First-principles data

Task: estimate the PBE0-D3(BJ)//ωB97X-D3(BJ) result for the gas-phase dissociative electron attachment e⁻ + Ru(CO)2(PMe3) → Ru(CO)2⁻ + PMe3 (remark: not checked against measurements).
Answer: thermochemical threshold energy at 0 K 0.61 eV

Task: estimate the TASK on r2SCAN geometries result for bulk Ge (Fd-3m) containing Al_Ge defects at a site fraction of 0.781% (3.4×10²⁰ cm⁻³) (regularly spaced neutral dopants, constrained to the pristine r2SCAN cell, no SO coupling, CBM assigned to the L point) (remark: not checked against measurements).
Answer: number of free holes per dopant 1